First-principles data

SF₆ on fluorinated bixbyite Y₂O₃(111) (3.1 bridging F/nm²), molecular adsorption, coverage 0.52 nm⁻² / rev-vdW-DF2//r2SCAN+rVV10 (remark: not checked against measurements) / adsorption energy (negative if bound): -0.37 eV
Ir(100) with adsorbed CH₂CO / r2SCAN+rVV10//rev-vdW-DF2 (remark: the same calculation in rev-vdW-DF2 missed its lab check) / adsorption energy (negative if bound): -2.75 eV / formation energy (against CH4(g), H2O(g) and H2(g)): 1.54 eV
Al(CH₃)₃ on rhodium(111) with a Me-amd precoverage of 2.5 per nm², 1.57 nm² cell, Me-amd: N,N'-dimethylacetamidinate / optB88-vdW//rev-vdW-DF2 (remark: the same calculation in rev-vdW-DF2 missed its lab check on clean surfaces; an adsorbed state may be short-lived) / adsorption energy (negative if bound): -1.56 eV
adsorbed SiCl₄ on the Si-terminated tetragonal-phase MoSi₂(112) slab with a preadsorbed CO coverage of 8.1 nm⁻², lateral cell area: 1.24 nm² / rev-vdW-DF2 (remark: this method missed its lab check on clean surfaces; the surface itself rearranges; the layer rearranges into a lower form than its reference; an adsorbed state may be short-lived; the layer has a lower arrangement that the search missed; may include a further rebuilding of the surface) / adsorption energy (negative if bound): -0.49 eV / change in adsorption energy from the clean surface (positive if weaker): -0.08 eV
SiMe4 adsorbed on Si0.5Ge0.5(100), with OH on each dimer's Si and H on its Ge, on alternate sides of the row, molecular adsorption, coverage 0.82 nm⁻² / HSE06-D3//r2SCAN+rVV10 (remark: not checked against measurements; one random arrangement of the alloy) / adsorption energy (negative if bound): -0.48 eV
XeF2 adsorbed on bare monoclinic HfO2(001), coverage 0.95 per nm², intact / rev-vdW-DF2//r2SCAN+rVV10 (remark: not checked against measurements; the surface is metastable, as it has a lower form; at best metastable, as a reacted form is lower in r2SCAN+rVV10) / adsorption energy (negative if bound): -0.76 eV
Ni(Me-amd)2 adsorbed on Ni/Si-terminated NiSi(010) (axes b < a < c), Me-amd: N,N'-dimethylacetamidinate / rev-vdW-DF2 (remark: this method missed its lab check; the surface itself rearranges; some starts fell apart, so it may be short-lived) / adsorption energy (negative if bound): -4.97 eV / formation energy (against Ni(s), CH4(g), NH3(g) and H2(g)): 5.47 eV
atomic N adsorbed on bare diamond(100), with symmetric dimers (2×1), coverage 0.99 per nm² / ωB97M-V//r2SCAN+rVV10 (remark: the same calculation in r2SCAN+rVV10 missed its lab check) / adsorption energy (negative if bound): -3.81 eV / adsorption energy (against half a free N2 molecule): 1.20 eV
PH₃ on fluorinated m-ZrO₂(001) (7.5 bridging F/nm²), molecular adsorption, coverage 0.93 nm⁻² / r2SCAN+rVV10 (remark: not checked against measurements) / adsorption energy (negative if bound): -0.80 eV
MoOCl₄ adsorbed on H-precovered (14.8 nm⁻²) Si-terminated Mo₃Si(110), lateral cell area: 1.35 nm² / RPBE//rev-vdW-DF2 (remark: the same calculation in rev-vdW-DF2 missed its lab check on clean surfaces; the layer rearranges into a higher form than its reference, and a lower one may exist; it may split as it lands) / adsorption energy (negative if bound): -1.09 eV / change in adsorption energy from the clean surface (positive if weaker): 0.55 eV
aniline adsorbed on AlN(10-10), with one F on each top Al and one H on each top N, molecular adsorption, coverage 1.08 nm⁻² / rev-vdW-DF2//r2SCAN+rVV10 (remark: not checked against measurements) / adsorption energy (negative if bound): -0.75 eV
adsorbed CH₃CH(CH₃)NH₂ on the Al/Cu-terminated (001) facet of the η2 phase of CuAl (lattice parameters a > c > b) / rev-vdW-DF2 (remark: this method missed its lab check) / adsorption energy (negative if bound): -1.42 eV / formation energy (against CH4(g), NH3(g) and H2(g)): 0.66 eV
SiMe3Cl adsorbed on GaN(0001), with H on three in four of the top Ga atoms, molecular adsorption, coverage 0.95 nm⁻² / rev-vdW-DF2//r2SCAN+rVV10 (remark: not checked against measurements; the slab has an unscreened polarization field; at best metastable, as a reacted form is lower in r2SCAN+rVV10; a bond of the surface opens) / adsorption energy (negative if bound): -0.84 eV
aniline adsorbed on α-quartz SiO2(10-10) with 7.6 vicinal silanols per nm², molecular adsorption, coverage 0.76 nm⁻² / RPBE-D3//r2SCAN+rVV10 (remark: the same calculation in r2SCAN+rVV10 missed its lab check) / adsorption energy (negative if bound): -0.69 eV
SiHI₃/CoSi₂(110) with mixed Co/Si termination / RPBE//rev-vdW-DF2 (remark: the same calculation in rev-vdW-DF2 missed its lab check; some starts fell apart, so it may be short-lived) / adsorption energy (negative if bound): 0.19 eV / formation energy (against HI(g), SiH4(g) and H2(g)): -1.62 eV
Ru(acac)2(CO)2 adsorbed on Ru(10-15) precovered with 5.9 CO per nm², 1.69 nm² cell, acac: acetylacetonate / RPBE//rev-vdW-DF2 (remark: the same calculation in rev-vdW-DF2 missed its lab check on clean surfaces) / adsorption energy (negative if bound): 2.07 eV
TiBr₄* on Br-precovered Al-terminated γ-TiAl(110) (7.3 Br per nm²), lateral cell area: 1.37 nm² / RPBE//rev-vdW-DF2 (remark: the same calculation in rev-vdW-DF2 missed its lab check on clean surfaces; the surface itself rearranges; an adsorbed state may be short-lived; the layer has a lower arrangement that the search missed; may include a further rebuilding of the surface) / adsorption energy (negative if bound): 0.62 eV
atomic N adsorbed on hydroxylated α-Al2O3(1-102), with 4.1 terminal OH and 4.1 bridging OH per nm², coverage of 0.82 × 10¹⁴ cm⁻² / ωB97M-V//r2SCAN+rVV10 (remark: not checked against measurements; at best metastable, as a reacted form is lower in r2SCAN+rVV10; a bond of the surface opens) / adsorption energy (negative if bound): -1.04 eV / adsorption energy (against half a free N2 molecule): 3.97 eV
Al(CH₃)₃ adsorbed on F-precovered (15.0 nm⁻²) Al-terminated Al₃Ti(110), lateral cell area: 1.4 nm² / RPBE//rev-vdW-DF2 (remark: the same calculation in rev-vdW-DF2 missed its lab check on clean surfaces; the surface itself rearranges; the layer has a lower arrangement that the search missed; may include a further rebuilding of the surface) / adsorption energy (negative if bound): -0.31 eV
HBr on Ge(111) whose top Ge atoms each carry one H, molecular adsorption, coverage 0.80 nm⁻² / ωB97M-V//r2SCAN+rVV10 (remark: not checked against measurements) / adsorption energy (negative if bound): -0.13 eV
CH₃ adsorbed on silicon-terminated PtSi(011) (lattice axes b < a < c) with a precoverage of 6.3 Cl per nm², lateral cell area: 1.58 nm² / rev-vdW-DF2 (remark: this method missed its lab check on clean surfaces; the surface itself rearranges) / adsorption energy (negative if bound): -1.76 eV / change in adsorption energy from the clean surface (positive if weaker): 1.27 eV
HBr adsorbed on Al-terminated D023-ZrAl3(110) / RPBE//rev-vdW-DF2 (remark: the same calculation in rev-vdW-DF2 missed its lab check) / adsorption energy (negative if bound): 0.00 eV
W(110) with adsorbed Zn(C₂H₅)₂ / RPBE//rev-vdW-DF2 (remark: the same calculation in rev-vdW-DF2 missed its lab check; some starts fell apart, so it may be short-lived) / adsorption energy (negative if bound): -0.56 eV / formation energy (against Zn(s), CH4(g) and H2(g)): 3.21 eV
acetic acid adsorbed on 4H-SiC(000-1), with one H on each top C atom, coverage 1.02 per nm², intact / rev-vdW-DF2//r2SCAN+rVV10 (remark: not checked against measurements) / adsorption energy (negative if bound): -0.26 eV